At the transition-state theory on ωB97M-V//r²SCAN+rVV10 level, the reaction O-H* + Hf(MeCp)2Me(OMe) → O-Hf(MeCp)2Me* + MeOH (Hf(MeCp)2Me(OMe) = methoxo(methyl)bis(methylcyclopentadienyl)hafnium) on SiOCH model surface of methylated a-SiO₂ (2.8 Si-CH₃/nm², 1.4 OH/nm²) (cell footprint 1.45 nm², gas pressure set to 10 Pa) (remark: r2SCAN+rVV10 missed its lab check on sticking probabilities; one patch of a glass that a learned potential made; the slab may have a lower form) shows a log10 of the site-normalized net reaction rate in s⁻¹ at 150 °C, with competing channels neglected of 2.5, a log10 of the site-normalized net reaction rate in s⁻¹ at 250 °C, with competing channels neglected of 1.2, a log10 of the site-normalized net reaction rate in s⁻¹ at 350 °C, with competing channels neglected of 0.3 and a log10 of the site-normalized net reaction rate in s⁻¹ at 450 °C, with competing channels neglected of -0.4.